CaV2O2F8 (space group C2/m), holes by HSE06+SOC => thermopower at 300 K for a doping level of 1e+18 cm⁻³ 749 μV/K, thermopower at 300 K for a doping level of 1e+19 cm⁻³ 550 μV/K, thermopower at 300 K for a doping level of 1e+20 cm⁻³ 352 μV/K, thermopower at 300 K for a doping level of 1e+21 cm⁻³ 159 μV/K
Al14 Mg3 O24 (space group Cm), holes in the valence band by HSE06+SOC (remark: The holes are so heavy that they may hop rather than move in bands, which the calculation assumes) => thermopower at 600 K for a doping level of 1e+18 cm⁻³ 745 μV/K, thermopower at 600 K for a doping level of 1e+19 cm⁻³ 546 μV/K, thermopower at 600 K for a doping level of 1e+20 cm⁻³ 347 μV/K, thermopower at 600 K for a doping level of 1e+21 cm⁻³ 137 μV/K
weberite-type La$_{3}$TaO$_{7}$ (space group Cmcm) by r2SCAN meta-GGA (remark: has imaginary modes) => min. phonon freq. (imag. as negative) -42 1/cm, ω$_{max}$ 843 1/cm
Pt2 Rb1 Se3 (space group R$\bar{3}$m) by r²SCAN+rVV10 => convex hull distance ΔE$_{hull}$ 0.0 meV per atom, cohesive energy (E$_{coh}$) 4.26 eV atom⁻¹, ρ$_{calc}$ 7.52 g cm⁻³, heat of formation with spin-orbit effects included -0.705 eV atom⁻¹
As1 Pd1 Sm1 (space group P6$_{3}$mc) by r²SCAN+SOC (remark: The undoped crystal's own electrons and holes change the coefficient by 10 μV/K or more up to 10²⁰ per cm³ at 300 K, up to 10²⁰ at 600 K and up to 10²¹ at 900 K, and the second set's often at heavier doping and lower temperature too. Those values, of which some even have their sign reversed, hang on the overlap, and on giving electrons and holes the same relaxation time. r2SCAN can close a real gap. In the DFT code and without spin-orbit coupling, HSE06 gives these bands no gap) => ratio of electrical conductivity to relaxation time at 300 K without doping 49 ×10¹⁸ per Ω m s, ratio of electrical conductivity to relaxation time at 600 K without doping 56 ×10¹⁸ per Ω m s, ratio of electrical conductivity to relaxation time at 900 K without doping 66 ×10¹⁸ per Ω m s
F5 Na2 Ni1 (space group C2/c) by r²SCAN+U => √⟨u²⟩ per Cartesian component for Na at 0 K 0.067 Å, √⟨u²⟩ per Cartesian component for Ni at 0 K 0.041 Å, √⟨u²⟩ per Cartesian component for F at 0 K 0.068 Å
HgCdSeS (space group R3m), holes by r²SCAN+SOC (remark: The undoped crystal's own electrons and holes change the coefficient by 10 μV/K or more up to 10¹⁸ per cm³ at 300 K, up to 10¹⁹ at 600 K and up to 10²⁰ at 900 K, and the second set's often at heavier doping and lower temperature too. Those values, of which some even have their sign reversed, hang on the gap, and on giving electrons and holes the same relaxation time. r2SCAN usually makes a gap too narrow. HSE06 gives these bands a gap of 0.58 eV) => thermopower at 600 K for a doping level of 1e+18 cm⁻³ -94 μV/K, thermopower at 600 K for a doping level of 1e+19 cm⁻³ 227 μV/K, thermopower at 600 K for a doping level of 1e+20 cm⁻³ 215 μV/K, thermopower at 600 K for a doping level of 1e+21 cm⁻³ 87 μV/K
LiNbO3-type nickel titanium trioxide by HSE06 hybrid DFT => high-frequency dielectric constant 5.19, index of refraction (n) 2.28, birefringence Δn 0.136, R (below E$_{g}$) 0.152, α$_{e}$ 7.03 Å³ per formula unit
Cd1 Mg1 O2 (space group Cm) by r2SCAN meta-GGA => vibrational Helmholtz free energy at 50 K 61 meV per atom, vibrational Helmholtz free energy at 100 K 59 meV per atom, vibrational Helmholtz free energy at 200 K 47 meV per atom, vibrational Helmholtz free energy at 298 K 29 meV per atom, vibrational Helmholtz free energy at 600 K -65 meV per atom, vibrational Helmholtz free energy at 1000 K -246 meV per atom
Pd1 S4 Se2 Ta2 (space group C2/m), electron carriers by HSE06+SOC => thermopower at 600 K for a doping level of 1e+18 cm⁻³ -13 μV/K, thermopower at 600 K for a doping level of 1e+19 cm⁻³ -14 μV/K, thermopower at 600 K for a doping level of 1e+20 cm⁻³ -23 μV/K, thermopower at 600 K for a doping level of 1e+21 cm⁻³ -38 μV/K
Ag1 Na2 Sb1 (space group Cmcm), electron carriers by r²SCAN+SOC (remark: The undoped crystal's own electrons and holes change the coefficient by 10 μV/K or more up to 10¹⁸ per cm³ at 900 K, and the second set's often at heavier doping and lower temperature too. Those values hang on the gap, and on giving electrons and holes the same relaxation time. r2SCAN usually makes a gap too narrow. HSE06 gives these bands a gap of 0.99 eV) => (PF/τ)_max (300 K) 8.1 ×10¹⁰ W/(m K² s), (PF/τ)_max (600 K) 26 ×10¹⁰ W/(m K² s), (PF/τ)_max (900 K) 49 ×10¹⁰ W/(m K² s)
Hf5 Si4 (space group P4$_{1}$2$_{1}$2) by r2SCAN meta-GGA => √⟨u²⟩ per Cartesian component for Hf at 298 K 0.060 Å, √⟨u²⟩ per Cartesian component for Si at 298 K 0.067 Å
zinc hexathiohypodiphosphate (space group R$\bar{3}$) by r²SCAN+rVV10 and r²SCAN => average longitudinal optical (LO) phonon energy 27 meV
LiNbO3-type zinc tin trioxide by r2SCAN meta-GGA => position of the strongest Raman peak 470 1/cm, area fraction of the most intense Raman line in per cent 40, Raman scattering efficiency of the most intense mode 75 ×10⁻⁹ per cm per sr, Raman efficiency summed over all modes 190 ×10⁻⁹ per cm per sr, average electronic permittivity ε$_{el}$ 4.32
rubidium cadmium tribromide (space group Pnma), at 300 K by r²SCAN+rVV10 => median group velocity of heat-carrying phonons along the direction of highest thermal conductivity 1.1 km s⁻¹, median lifetime of phonons carrying heat along the best-conducting direction 4.2 ps
Al5 Ba1 Pt2 (space group Immm) by PBEsol+SOC => TCR at 300 K 0.37 % per K, resistivity ρ at T = 77 K 3.4 μΩ-cm, 8 nm wire resistivity at 300 K along the best of three axes 29 μΩ-cm, 300 K current-weighted mean free path of conduction electrons 10 nm, Drude lifetime τ$_{D}$ at T = 300 K 12 fs, κ$_{e}$ (Wiedemann–Franz, 300 K) 35 W/m-K
Cs2 O12 Sr1 V4 (space group P4/mmm), holes in the valence band by HSE06+SOC => thermopower at 600 K for a doping level of 1e+18 cm⁻³ 739 μV/K, thermopower at 600 K for a doping level of 1e+19 cm⁻³ 541 μV/K, thermopower at 600 K for a doping level of 1e+20 cm⁻³ 344 μV/K, thermopower at 600 K for a doping level of 1e+21 cm⁻³ 161 μV/K
Cl3 Cu1 Rb2 (space group Pnma) by r²SCAN and r²SCAN+rVV10 => ω$_{LO}$,max 236 1/cm
Ge2 O1 S6 Sr2 Zn1 (space group P$\bar{4}$2$_{1}$m) by r2SCAN meta-GGA => pressure derivative of the highest mode frequency 4.0 cm-1/GPa, Grüneisen constant of the highest-frequency vibration 0.29, lowest mode Grüneisen parameter γ$_{i}$, excluding modes below 50 cm-1 0.1, modulus of volume elasticity 49 GPa
Mg2 P2 Se6 (space group R$\bar{3}$) by r²SCAN+rVV10 and r²SCAN => Froehlich coupling parameter of the electron polaron 0.797, stabilisation energy of the electron polaron 28 meV, electron polaron effective mass 0.78 m_0, hole Fröhlich coupling constant 0.954, polaron binding energy for holes 33 meV, hole-polaron mass m$_{pol}$ 1.2 m_0
O6 Pd1 Sr4 (space group R$\bar{3}$c) by r2SCAN meta-GGA => ω$_{LO}$,max 566 1/cm
La4 O1 Se6 V1 (space group P6$_{3}$mc), at 600 K by r2SCAN meta-GGA => median phonon MFP for thermal transport 2.5 nm, median group velocity v$_{g}$ of the heat carriers 1.4 km s⁻¹, median phonon scattering time for heat-carrying modes 1.9 ps
N10 Si7 Sr1 (space group Pc) by r2SCAN meta-GGA => V/N 12 Å^3/atom
Ba1 Hf1 S2 Se1 (space group P4/mmm) by r²SCAN and r²SCAN+rVV10 (remark: has imaginary modes) => high-frequency dielectric constant 8.47, index of refraction (n) 2.91, birefringence Δn 0.011, R (below E$_{g}$) 0.239, α$_{e}$ 22.0 Å³ per formula unit, ω$_{LO}$,max 421 1/cm